Simulation summary

Crystal; Symmetry; System; Method; Result
MgZrIrCo; #216; -; DFT (LDA); D(E) averaged from about 0.4 eV below to about 0.4 eV above E_F 0.505 states/eV per atom
Sc3IrGaAl2SnGe; #46; -; DFT-PBEsol; D(E) averaged from about 0.4 eV below to about 0.4 eV above E_F 0.336 states/eV per atom
NbV7B8; #5; biaxial ε_∥ = +1%, (001) plane; v2-sregTM; D(E) averaged from about 0.4 eV below to about 0.4 eV above E_F 0.366 states/eV per atom
Nb5Ir7; #25; -; MS-PBEl; D(E) averaged from about 0.4 eV below to about 0.4 eV above E_F 0.797 states/eV per atom
Zr4CoSe8; C2/m; -; DFT-PBEsol; "D(E) averaged from about 0.4 eV below to about 0.4 eV above E_F 0.372 states/eV per atom; spin polarisation of the electronic states near the Fermi level -21.10 %; highest spin moment of any atom 1.352 μB"
NbMo3Se7Te; #156; -; optB88-vdW; D(E) averaged from about 0.4 eV below to about 0.4 eV above E_F 0.267 states/eV per atom
WCu12; Im-3; -; DFT-r2SCAN; D(E) averaged from about 0.4 eV below to about 0.4 eV above E_F 0.509 states/eV per atom
CV2; #60; [100] axis strained uniaxially by +1%; DFT-r2SCAN; "D(E) averaged from about 0.4 eV below to about 0.4 eV above E_F 0.596 states/eV per atom; energy difference ΔE with respect to the unstrained lattice 1.146 meV/atom; uniaxial stress σ (positive in tension) 3.423 GPa"